Crystal, Symmetry, System, Functional, Remark, Result
carbon, #227, "defect pair of a Mg substitutional and an As substitutional, charge 0, spin 1/2, about C3v symmetry, nucleus: C with 4 C at 1.52 to 1.55 Å, 2.79 Å from the atom with the most spin, mean of 3 alike", PBEsol on HSE06 geometries, -, isotropic ¹³C hyperfine coupling constant 7.65 MHz; dipolar ¹³C hyperfine coupling constant T (A∥ = a_iso + 2T) 1.72 MHz; atomic spin population (Voronoi partitioning) 0.013 electrons
amorphous 3:1:1 indium-gallium-zinc oxide, -, "O atom (bonded to 3 In at 2.08 to 2.13 Å) (the lower in coupling of 2 such), defect-free, melt-quenched sample 8", r2SCAN with semicore states, such values missed their lab check; a learned potential made the glass, ¹⁷O C_Q 4.94 MHz
amorphous 5:1:6 indium-gallium-zinc oxide, -, "O atom (bonded to 2 In and 2 Zn at 1.97 to 2.31 Å), defect-free, melt-quenched sample 5", r2SCAN with semicore states, such values missed their lab check; a learned potential made the glass, ¹⁷O C_Q -2.50 MHz
α-quartz SiO2(0001) at a coverage of 9.7 F nm⁻², -, "etch step (*O)SiF3 + CH3F(g) → *OCH3 + SiF4(g) (CH3F breaking the last Si-O back bond; once the site has reacted with 1 HF), in-plane cell area of 1.44 nm²", HSE06-D3(BJ)//r2SCAN+rVV10 with a CCSD(T) cluster correction, r2SCAN+rVV10 missed its lab check on barriers; a barrierless path may exist; a higher saddle may lie on the way; other bonds change too; the saddle covers only a later part of the step; the saddle covers only part of the step, activation energy of the reverse reaction starting from the adsorbed products 3.57 eV
CH3CH2I* dissociating to C2H5* + I* on Ru(0001) at 1.9 chd/nm², -, "1.59 nm² cell, chd: 1,3-cyclohexadiene", optB88-vdW//rev-vdW-DF2, not checked against measurements, ΔE_r (each adsorbed species calculated separately) -1.42 eV
"InGaZnO4 (amorphous, surface OH: 6.9 nm⁻²)", -, "band of the symmetric Ga-O stretch of OH bonded to Ga and W (mixed with the bend of OH bonded to Ga and W; one mode per cell) at the reacting site after the step O-WF5* + H2O → O-WF4(OH)* + HF (earlier: WF6 binds at O-H and loses F as HF), simulation cell of 1.2 nm²", DFT (PBEsol), "such values missed their lab check in r2SCAN+rVV10; one small patch, and a learned potential made the glass; the product may have lower forms", harm. freq. 601 cm-1
the reaction Hf(NH2)Br4* → Hf(NH2)Br3* + Br* on Hf/N-terminated HfN(100), -, -, RPBE//rev-vdW-DF2, this method puts whole depositions too far uphill, ΔE_r (each adsorbed species calculated separately) -0.58 eV
"H/Ge(100)-(2×1) (1 ML, one H per dimer atom)", -, "Cl atom (bonded to Ge of the surface; one of 2 alike) of reacted Cl2 (split into 2 × Cl (on Ge)), adsorption density 0.78 nm⁻²", r2SCAN ΔSCF on r2SCAN+rVV10 geometries, other products may be lower, BE(Cl 2p3/2) relative to E_vac of the surface prior to adsorption (single-line experimental calibration) 203.19 eV